We ran PET-OMat-S (machine-learned potential) on Va(Cu) (q = 0) in IrCu (P-6m2) (36-atom cell, Cu-rich growth conditions) and found that its formation energy is 1.09 eV.
We ran r2SCAN on a neutral S vacancy (site 3 of 5) in a sheet of W2MoS5Se (27-atom cell, from the pure elements) and found that its formation energy is 3.10 eV.